| Compound | System | Functional | Remark | Result |
|---|---|---|---|---|
| α-cristobalite SiO₂ (101) with silanol number αOH = 4.9 nm⁻² (single silanols) | C atom (bonded to 2 H, O and C; one of 5 alike) of intact adsorbed Nb(OEt)5, coverage 0.61 × 10¹⁴ cm⁻² | r2SCAN ΔSCF on r2SCAN+rVV10 geometries | not checked against measurements | core-level C 1s binding-energy shift (relative to C bonded to 2 H, O and C in gaseous Nb(OEt)5) -0.14 eV |
| clean α-Al₂O₃(0001) surface | C atom (bonded to 3 H and F) of intact adsorbed CH3F, coverage 0.73 × 10¹⁴ cm⁻² | r2SCAN ΔSCF on r2SCAN+rVV10 geometries | not checked against measurements; less sure, as electrons probably drifted into a level that the hole pulls down | C 1s binding energy shift relative to C bonded to 3 H and F in gas-phase CH₃F -0.27 eV; ΔBE_final(C 1s) vs. gas-phase CH₃F, C with 3 H and F neighbours -1.50 eV |